First-principles data

hexagonal 2H-WSe2 (P63/mmc) with W sites 2% occupied by Re (3.2×10²⁰ dopants/cm³) (bulk layered crystal, periodic array of neutral dopants, at the undoped r2SCAN+rVV10 lattice, site symmetry mm2, no spin-orbit coupling) was studied in r²SCAN on r²SCAN+rVV10 geometries (remark: not checked against measurements; another form is close in energy, and other methods may prefer it), where its CBM weight on Re equals 4.8 % and its CBM exchange splitting ΔEex (minority − majority) equals -0.052 eV.

hexagonal 2H-MoTe2 (P63/mmc) with Mo sites 3.12% occupied by Re (4.1×10²⁰ dopants/cm³) (bulk layered crystal, periodic array of neutral dopants, at the undoped r2SCAN+rVV10 lattice, site symmetry mm2, no spin-orbit coupling) was studied in r²SCAN on r²SCAN+rVV10 geometries (remark: not checked against measurements; another form is close in energy, and other methods may prefer it), where its CBM weight on Re equals 3.4 % and its CBM exchange splitting ΔEex (minority − majority) equals 0.002 eV.